| Compound | Space group | Case | Method | Remark | Result |
|---|---|---|---|---|---|
| rhombohedral praseodymium aluminate | - | - | PBEsol+SOC | - | largest spin moment on one atom 1.852 μB; largest orbital moment on one atom, in size 1.604 μB |
| MgO6Y2Zr | No. 14 | V_Mg^0 defect, 40-atom cell | TASK | - | net spin moment of the cell 2 μB; largest spin moment on one atom 0.308 μB |
| Sr2Ga3 | Fdd2 | Ge substituting for Ga (10-fold site), 1 in 18 | r2SCAN | - | lattice constant a 10.51 Å; lattice constant b 15.74 Å; lattice constant c 6.321 Å; mean distance from the doped site to its 10 nearest neighbours 3.136 Å; change in volume per atom -0.227 % |
| BaGaIrSr(11-20) surface | No. 160 | 6.5 Å film | HSEsol+SOC | doubtful: it includes the strain energy of another functional's geometry | surface energy 0.68 J/m² |
| Mg2Rh3Si | Cmmm | neutral Mg vacancy (next to 6 Mg and 8 Rh), 36-atom cell | TASK | - | density of states within about 0.4 eV of the Fermi level 0.273 states/eV per atom |
| Ba2CuO3 | No. 71 | - | r2SCAN-L | - | density of states within about 0.2 eV of the Fermi level 0.120 states/eV per atom |
| CsInP2Zn(110) surface | No. 12 | 11.9 Å film | MS-PBEl | - | ionization potential 3.10 eV |
| CaIr2NbTi | No. 119 | V_Nb^0 defect, 25-atom cell | HSE06 | - | density of states within about 0.4 eV of the Fermi level 0.556 states/eV per atom |
| F3SeSr3 | No. 148 | - | r2SCAN+D3(BJ)-ATM | - | calculated widest gap near the Fermi level 2.211 eV; calculated gap between filled and empty levels 0.978 eV |
| CrHfN3Ti | No. 156 | V_Ti^0 defect, 24-atom cell | MN15-L | not the ground state | density of states within about 0.4 eV of the Fermi level 0.211 states/eV per atom; spin polarisation near the Fermi level 14.00 %; net spin moment of the cell 11.04 μB; largest spin moment on one atom 3.073 μB |
| ordered Hf0.5Zr0.5Sn3S8 | No. 8 | - | PET-MAD-S 1.6+D3(BJ) (machine-learned potential) | - | volume 22.9 Å³ per atom |
| TaMo2 | P4/mmm | (110) surface, 6.7 Å film | HISS | - | work function 4.81 eV |